Simulation summary

According to GGA-PBEsol, MnP-type palladium monogermanide [Pnma] has an E$_{f}$ of -0.51 eV per atom. At the HSE level, tetragonal FeMnScB$_{2}$ [I-4m2] (remark: doubtful: it includes the strain energy of another functional's geometry) shows an E$_{f}$ of -0.19 eV per atom. At the PET-OMat-S (machine-learned potential) level, PdSnSe4 [P2/m] (remark: doubtful: it includes the strain energy of another functional's geometry) shows an E$_{f}$ of -0.31 eV per atom. At the GGA-PBEsol level, monoclinic Rb$_{2}$O$_{4}$ICl [C2/m] (remark: doubtful: two programs disagree under PBEsol) shows an E$_{f}$ of -0.86 eV per atom. According to PET-OMat-S (machine-learned potential), monoclinic Fe$_{3}$Ru$_{6}$Ti$_{2}$HfC$_{3}$ [C2/m] has an E$_{f}$ of -0.27 eV per atom. At the PET-OMat-S (machine-learned potential) level, orthorhombic Pd$_{2}$La$_{2}$SiGe$_{3}$ [Amm2] shows an E$_{f}$ of -0.84 eV per atom. At the SCAN level, orthorhombic CdPb$_{4}$Te$_{5}$ [Immm] (remark: doubtful: it includes the strain energy of another functional's geometry) shows an E$_{f}$ of -0.36 eV per atom. At the HSE level, trigonal ZnCdMg$_{2}$Se$_{4}$ [P3m1] shows an E$_{f}$ of -1.10 eV per atom. According to r²SCAN, cubic pyrochlore scandium digermanate has an E$_{f}$ of -2.82 eV per atom. At the r²SCAN level, tetragonal AgNi$_{2}$Si [P4/mmm] shows an E$_{f}$ of -0.24 eV per atom. At the r2SCAN+rVV10 level, tetragonal NiCaPN [P4/nmm] shows an E$_{f}$ of -1.14 eV per atom. According to r2SCAN+SOC, monoclinic Cu$_{6}$Ba$_{3}$Si$_{2}$Ge [C2/m] (remark: doubtful: it includes the strain energy of another functional's geometry) has an E$_{f}$ of -0.29 eV per atom. At the GGA-PBEsol level, monoclinic Mg$_{2}$GeSi$_{2}$O$_{8}$ [C2/m] shows an E$_{f}$ of -2.54 eV per atom. At the r²SCAN level, TaNb2VC2 [P3m1] shows an E$_{f}$ of -0.60 eV per atom. According to GGA-PBEsol, Zr2ScFe2Cu [I4mm] has an E$_{f}$ of -0.21 eV per atom. At the HSE level, a sheet of ScGeTe3 [P21/m] (1 layer) (remark: doubtful: it includes the strain energy of another functional's geometry) shows an E$_{f}$ of -0.68 eV per atom. According to LAK, a 2D form of monoclinic BiSbSe$_{2}$Te [P2$_{1}$/m] (1L nanosheet) (remark: doubtful: it includes the strain energy of another functional's geometry) has an E$_{f}$ of -0.12 eV per atom. At the LAK level, orthorhombic TaRb$_{2}$CsS$_{2}$Se$_{2}$ [Fmm2] shows an E$_{f}$ of -1.47 eV per atom. At the HSE level, SrAuP [Immm] (remark: doubtful: it includes the strain energy of another functional's geometry) shows an E$_{f}$ of -0.89 eV per atom. At the GGA-PBEsol level, monoclinic SnSrCs$_{2}$GeSe$_{4}$ [Cm] shows an E$_{f}$ of -1.05 eV per atom. According to AM05, monoclinic V$_{2}$Ta$_{3}$S$_{8}$ [C2/m] (remark: doubtful: it includes the strain energy of another functional's geometry) has an E$_{f}$ of -1.00 eV per atom. According to GGA-PBEsol, orthorhombic Ag$_{12}$Sr$_{2}$Ba [Fmmm] has an E$_{f}$ of -0.10 eV per atom. According to HSE, rhombohedral Sn$_{4}$SbP$_{2}$ [R-3m] (remark: doubtful: it includes the strain energy of another functional's geometry) has an E$_{f}$ of 0.06 eV per atom. According to MACE-MPA-0 (machine-learned potential), tetragonal PbSrBa$_{2}$O$_{5}$ [P-42m] has an E$_{f}$ of -2.20 eV per atom.